At the PBEsol+DMFT level, a (110)-oriented HfRhCoGa surface (#216) (4.3 Å thick layer) shows a largest lasting moment of a d shell in the paramagnet of 0.147 μB, a largest instantaneous moment of a d shell of 1.424 μB and a mass enhancement of the quasiparticles of 1.246.
At the PBEsol+DMFT level, Fe3B (#62) shows a largest lasting moment of a d shell in the paramagnet of 1.248 μB, a largest instantaneous moment of a d shell of 2.102 μB and a mass enhancement of the quasiparticles of 2.339.
At the PBEsol+DMFT level, a neutral tin-on-iron antisite in MgFeSn2O6 (#146) (40-atom supercell) shows a largest lasting moment of a d shell in the paramagnet of 3.868 μB and a largest instantaneous moment of a d shell of 3.886 μB.
According to PBEsol+DMFT, Ti4Co3 (#148) has a largest lasting moment of a d shell in the paramagnet of 0.414 μB and a largest instantaneous moment of a d shell of 1.722 μB.
At the PBEsol+DMFT level, a hydrogen substitutional on oxygen (4-fold site) in fergusonite YNbO4 (substitution level 1/16) shows a largest lasting moment of a d shell in the paramagnet of 0.818 μB and a largest instantaneous moment of a d shell of 1.553 μB.
At the PBEsol+DMFT level, a palladium substitutional on rhodium in MnRh2S4 (#141) (substitution level 1/8) shows a largest lasting moment of a d shell in the paramagnet of 4.678 μB and a largest instantaneous moment of a d shell of 4.716 μB.
At the PBEsol+DMFT level, V6WO12 (#148) shows a largest lasting moment of a d shell in the paramagnet of 1.940 μB and a largest instantaneous moment of a d shell of 2.151 μB.
At the PBEsol+DMFT level, a neutral iridium-on-manganese antisite in TiMnIrSn (#216) (32-atom supercell) shows a largest lasting moment of a d shell in the paramagnet of 1.474 μB and a largest instantaneous moment of a d shell of 2.272 μB.
At the PBEsol+DMFT level, a chromium substitutional on copper in wurtzite-stannite MgCu2SiS4 (substitution level 1/8) shows a largest lasting moment of a d shell in the paramagnet of 4.700 μB and a largest instantaneous moment of a d shell of 4.733 μB.
According to PBEsol+DMFT, a (110)-oriented Sc4Ru3Si surface (#123) (4.6 Å thick layer) has a largest lasting moment of a d shell in the paramagnet of 0.220 μB, a largest instantaneous moment of a d shell of 1.470 μB and a mass enhancement of the quasiparticles of 1.126.
According to PBEsol+DMFT, an arsenic substitutional on antimony (4-fold site) in Ru9Zn7Sb8 (#225) (substitution level 1/8) has a largest lasting moment of a d shell in the paramagnet of 0.121 μB and a largest instantaneous moment of a d shell of 1.420 μB.
At the PBEsol+DMFT level, a chromium substitutional on manganese in MnPt3 (#194) (with 16.7% chromium) shows a largest lasting moment of a d shell in the paramagnet of 3.873 μB and a largest instantaneous moment of a d shell of 3.990 μB.
According to PBEsol+DMFT, the (001) surface of FeRh2Al8 (Immm) (16.0 Å film) (remark: not the ground state) has a largest lasting moment of a d shell in the paramagnet of 0.692 μB, a largest instantaneous moment of a d shell of 1.814 μB and a mass enhancement of the quasiparticles of 1.612.
According to PBEsol+DMFT, a zirconium substitutional on titanium (site 1 of 3) in HfTi5N5 (#12) (with 20% zirconium) has a largest lasting moment of a d shell in the paramagnet of 0.110 μB and a largest instantaneous moment of a d shell of 1.474 μB.
At the PBEsol+DMFT level, a (110)-oriented NiTaO4 surface (#109) (9.3 Å thick layer) shows a largest lasting moment of a d shell in the paramagnet of 1.025 μB and a largest instantaneous moment of a d shell of 1.379 μB.
At the PBEsol+DMFT level, Mg substituting for Fe in FeIr3 (Pm-3m) (1 in 8) shows a largest lasting moment of a d shell in the paramagnet of 1.099 μB and a largest instantaneous moment of a d shell of 2.125 μB.
According to PBEsol+DMFT, a (100)-oriented slab of ZrCoPt2 (~8 Å slab cut parallel to the {110} planes of the tetragonal parent structure) has a largest lasting moment of a d shell in the paramagnet of 1.794 μB and a largest instantaneous moment of a d shell of 1.940 μB.
At the PBEsol+DMFT level, a (110)-oriented slab of VFe2Pt3 (~8 Å slab cut parallel to {110} of the tetragonal parent structure, with Os occupying the outermost Fe sites) shows a largest lasting moment of a d shell in the paramagnet of 2.101 μB and a largest instantaneous moment of a d shell of 2.535 μB.
At the PBEsol+DMFT level, a (0001) film of Ti6Bi2N (about 14 Å thick (on the ordered crystal's own axes), with As for the outermost Bi) shows a largest lasting moment of a d shell in the paramagnet of 0.551 μB, a largest instantaneous moment of a d shell of 1.721 μB and a mass enhancement of the quasiparticles of 1.440.
At the PBEsol+DMFT level, an iridium substitutional on palladium in SrPdF5 (#15) (substitution level 1/4) shows a largest lasting moment of a d shell in the paramagnet of 1.754 μB and a largest instantaneous moment of a d shell of 1.816 μB.
At the PBEsol+DMFT level, a phosphorus substitutional on tellurium (next to 5 Mn) in Mn3AlTe6 (#1) (substitution level 1/18) shows a largest lasting moment of a d shell in the paramagnet of 3.522 μB and a largest instantaneous moment of a d shell of 3.681 μB.
At the PBEsol+DMFT level, CaMn4Ge6 (#121) shows a largest lasting moment of a d shell in the paramagnet of 1.250 μB, a largest instantaneous moment of a d shell of 2.254 μB and a mass enhancement of the quasiparticles of 2.475.
At the PBEsol+DMFT level, Mo6CoIr (#200) shows a largest lasting moment of a d shell in the paramagnet of 0.615 μB, a largest instantaneous moment of a d shell of 1.771 μB and a mass enhancement of the quasiparticles of 1.317.
According to PBEsol+DMFT, a neutral native rhodium interstitial in half-Heusler HfRhAs (24-atom supercell) has a largest lasting moment of a d shell in the paramagnet of 0.327 μB and a largest instantaneous moment of a d shell of 1.121 μB.